1. hydroxylated monoclinic HfO₂(1̄11) surface (2.3 terminal OH/nm², 2.3 bridging OH/nm²), C atom (in C10H14IrO4; bonded to H and 2 C; one of 2 alike) of the adsorbed product of the step O-H* + Ir(acac)3 → O-Ir(acac)2* + Hacac, surface coverage 0.76 nm⁻²: HSE06 ΔSCF on r2SCAN+rVV10 geometries (remark: its lab check passed, but had no case like this; the product may have lower forms) core-level C 1s binding energy (from the vacuum level of the adsorbate-free surface, calibrated to one measured line) 289.44 eV
2. amorphous SiO2 with 4.1 OH per nm², C atom (in C2H5OSi; bonded to 3 H and C) of the adsorbed product of the step O-H* + (O)2Si(OEt)2* → (O)3Si(OEt)* + EtOH (earlier: Si(OEt)4 binds at O-H and loses OEt as EtOH, then the grafted group loses OEt as EtOH to another O-H), coverage 0.69 per nm²: r2SCAN ΔSCF on r2SCAN+rVV10 geometries (remark: its lab check passed, but had no case like this; one small patch, and a learned potential made the glass; the surface is metastable, as it has a lower form; the product may have lower forms) core-level C 1s binding energy (from the vacuum level of the adsorbate-free surface, calibrated to one measured line) 290.33 eV